Simulation summary

crystal & space group & system & method & remark & result \\
\hline
cubic LaIn3(111) surface & Pm-3m, cubic & - & r2SCAN & - & work function 3.6 eV \\
tetragonal ScNi4P3(102) surface & P4/mmm, tetragonal & - & the study of adsorption in HSE06 (starting from r2SCAN's structures) & - & H adsorption energy (HSE06) 0.316 eV; HSE06 adsorption energy of CO -1.22 eV; atomic hydrogen adsorption energy minus CO adsorption energy with the HSE06 hybrid functional 1.54 eV \\
orthorhombic Ru5Si3 & Pbam, orthorhombic & dilute-limit Sn incorporation & r2SCAN & - & enthalpy of solution of Sn 0.56 eV; Sn solution enthalpy at saturation 0.82 eV; change in supercell volume due to one Sn atom 8.2 Å^3 \\
beta-OsP4 & P-1 & - & HSE06 & - & magnetic moment 0.0 Bohr magnetons per atom \\
RbNd2CuS4 & Cmcm & - & HSE06 & 4f levels left out & calculated direct band gap 1.86 eV; bandgap calculated with spin–orbit coupling (SOC) 1.77 eV \\
cubic Mn3Pd9In3Al & Pm-3m, cubic & - & r2SCAN & - & magnetic moment 0.3 Bohr magnetons per atom \\
orthorhombic Ga2SnO4 & Ama2, orthorhombic & Br in an interstitial position & r2SCAN, against HSE06's band edges & - & donor CTL below the CB minimum 2.28 eV; EA − EV 1.89 eV; distance of the deepest charge transition level from the closer band edge 1.89 eV \\
NaSrSb & Pnma & (100) surface & r2SCAN & - & γ_surf 0.6 J m⁻² \\